DFT results

HSE06+D3(BJ) gives the Ga$_\text{Pt}$ defect in PtTe$_{2}$ (C2/m) (1 out of 12) (remark: doubtful: it includes the strain energy of another functional's geometry) a substitution energy of 0.16 eV.

vdW-DF2 gives Re substituting for V in D022 VAl3 (I4/mmm) (1 in 9) a substitution energy of 0.43 eV.

r²SCAN+D3(BJ) gives Cu substituting for Ag in AgSe2O5 (P-1) (1 in 4) a substitution energy of -1.23 eV.

TM predicts that the Pb$_\text{Sc}$ defect in Li$_{2}$YScSe$_{4}$ (P2/m) (1 out of 4) (remark: doubtful: it includes the strain energy of another functional's geometry) has a substitution energy of 4.17 eV.

r²SCAN+rVV10 predicts that the Ru$_\text{Al}$ defect in Nb$_{2}$AlC MAX phase (P6$_{3}$/mmc) (1 out of 8) (remark: doubtful) has a substitution energy of 1.62 eV.

DFT-LDA predicts that the Se$_\text{O}$ defect (site 3 of 5) in B-type Sc$_{2}$O$_{3}$ (C2/m) (1 out of 27) (remark: doubtful: it includes the strain energy of another functional's geometry) has a substitution energy of 6.09 eV.

optB86b-vdW gives the Sn$_\text{Si}$ defect (site 2 of 3) in Y$_{2}$RuIr$_{3}$Si$_{4}$ (P-4m2) (1 out of 16) (remark: doubtful: it includes the strain energy of another functional's geometry) a substitution energy of 1.52 eV.

GGA-PBEsol predicts that the Hf$_\text{Zr}$ defect in ZrW$_{2}$O$_{8}$ (Pmn2$_{1}$) (1 out of 4) has a substitution energy of -0.19 eV.

r²SCAN+SOC gives the Ti$_\text{Hf}$ defect in Hf$_{4}$Co$_{7}$Ge$_{6}$ (Im-3m) (1 out of 8) a substitution energy of 0.38 eV.

r²SCAN predicts that the Mo$_\text{Ga}$ defect in zinc-blende GaAs (F-43m) (1 out of 16) has a substitution energy of 2.79 eV.

r²SCAN+D3(BJ)-ATM gives the Te$_\text{Se}$ defect (site 1 of 4) in Zn$_{3}$SSe$_{2}$ (Cm) (1 out of 12) a substitution energy of 0.87 eV.

r²SCAN predicts that the Pb$_\text{Ag}$ defect in fcc Ag (1 out of 27) (remark: doubtful) has a substitution energy of 0.31 eV.

HSE predicts that the Sb$_\text{Ta}$ defect (site 2 of 2) in Ta$_{3}$CrSe$_{8}$ (P-6m2) (1 out of 9) (remark: not the ground state; doubtful: it includes the strain energy of another functional's geometry) has a substitution energy of 4.03 eV.

r²SCAN predicts that the Sc$_\text{Ta}$ defect in rock-salt TaC (Fm-3m) (1 out of 27) has a substitution energy of -1.29 eV.

r²SCAN+SOC gives the Sn$_\text{Si}$ defect (site 3 of 3) in 5H-CaAlSi (P-6m2) (1 out of 20) (remark: doubtful: it includes the strain energy of another functional's geometry) a substitution energy of 0.23 eV.

HSE predicts that Sb substituting for Ge (site 3 of 3) in Ca2TaPt3Ge4 (C222) (1 in 12) has a substitution energy of 0.10 eV.

r²SCAN gives the Ta$_\text{Ag}$ defect in Ti$_{2}$Ag (I4/mmm) (1 out of 9) a substitution energy of 1.12 eV.

r²SCAN+SOC gives Ca substituting for Sr in SrMg2Pd (Cmcm) (1 in 8) (remark: doubtful: it includes the strain energy of another functional's geometry) a substitution energy of -0.03 eV.

r²SCAN-L predicts that the Cd$_\text{Bi}$ defect in Zr$_{6}$BiSb (Pm-3) (1 out of 4) (remark: doubtful: it includes the strain energy of another functional's geometry) has a substitution energy of 0.58 eV.

PET-OMat-S (machine-learned potential) predicts that N substituting for C (next to 3 Hf and 3 Ti) in HfWTi2C4 (R-3m) (1 in 16) has a substitution energy of -1.99 eV.

r²SCAN+SOC predicts that the Pb$_\text{Sb}$ defect in Ti$_{5}$CuSb$_{3}$ (P6$_{3}$/mcm) (1 out of 12) (remark: doubtful: it includes the strain energy of another functional's geometry) has a substitution energy of 1.13 eV.

r²SCAN+SOC predicts that the As$_\text{Ge}$ defect in GaGeSb (P-3m1) (1 out of 8) has a substitution energy of 0.44 eV.

rev-vdW-DF2 gives the Se$_\text{Cu}$ defect in SrCu$_{2}$O$_{2}$ (Fddd) (1 out of 12) (remark: doubtful: it includes the strain energy of another functional's geometry) a substitution energy of 0.90 eV.

HSE predicts that the Cl$_\text{O}$ defect (5-fold site) in perovskite YTiO$_{3}$ (Pnma) (1 out of 24) (remark: doubtful: it includes the strain energy of another functional's geometry) has a substitution energy of 5.36 eV.

HSE gives the Pt$_\text{Au}$ defect (next to 10 Ag and 2 Au) in Au$_{3}$Ag$_{7}$ (P-1) (1 out of 9) a substitution energy of 0.03 eV.

DFT-LDA predicts that the Sn$_\text{Sb}$ defect (site 1 of 3) in SbTe (P-3m1) (1 out of 24) (remark: doubtful: it includes the strain energy of another functional's geometry) has a substitution energy of -0.52 eV.

HSE gives P substituting for S (site 1 of 3) in Cu2CdSnS4 (Pmn21) (1 in 16) (remark: doubtful: it includes the strain energy of another functional's geometry) a substitution energy of 1.85 eV.

DFT-LDA gives K substituting for Cs in CsLiCdTe2 (I-4m2) (1 in 9) (remark: doubtful: it includes the strain energy of another functional's geometry) a substitution energy of 0.47 eV.

HSE predicts that the N$_\text{C}$ defect in Ti$_{3}$TaC$_{2}$ (P6$_{3}$/mmc) (1 out of 16) has a substitution energy of -2.04 eV.

GGA-PBEsol gives the S$_\text{P}$ defect in Ni$_{5}$InP (P4/mmm) (1 out of 4) a substitution energy of 0.83 eV.

vdW-DF-cx gives the La$_\text{Ba}$ defect in Ba$_{2}$NiOsO$_{6}$ (Fm-3m) (1 out of 8) (remark: doubtful: it includes the strain energy of another functional's geometry) a substitution energy of -1.49 eV.

optB86b-vdW predicts that the Na$_\text{Pt}$ defect in tetragonal PtS (1 out of 16) (remark: doubtful: it includes the strain energy of another functional's geometry) has a substitution energy of -0.15 eV.